- TaTi₅N₆ (C2/m): WC density of states within about 0.4 eV of the Fermi level 0.440 states/eV per atom
- In₂Ni₈P (P4/mmm), As_P, 1 of 4 replaced: DFT (PBEsol) density of states within about 0.4 eV of the Fermi level 0.869 states/eV per atom
- SnIn₂AgAu₂ (P4̄m2), neutral Sn_Ag, 24-atom host supercell: DFT (r2SCAN) (remark: doubtful) density of states within about 0.4 eV of the Fermi level 0.312 states/eV per atom
- SnGdO (P4/nmm): r²SCAN+SOC (remark: doubtful) density of states within about 0.4 eV of the Fermi level 0.213 states/eV per atom
- Ni₄Pt₃Ge₄ (P3m1), neutral V_Ni (next to 6 Ge, 3 Ni and 4 Pt), 33-atom host supercell: DFT (r2SCAN) density of states within about 0.4 eV of the Fermi level 0.442 states/eV per atom
- 4H(b)-TaSe₂, O_Se (site 2 of 2), 1 of 24 replaced: rev-vdW-DF2 density of states within about 0.4 eV of the Fermi level 0.550 states/eV per atom
- Al₄CuAg₅ (Pm), neutral V_Ag (site 5 of 5), 40-atom host supercell: hybrid DFT (HSE06) density of states within about 0.4 eV of the Fermi level 0.218 states/eV per atom
- RhIr₂W (Amm2): HSE12 density of states within about 0.4 eV of the Fermi level 0.442 states/eV per atom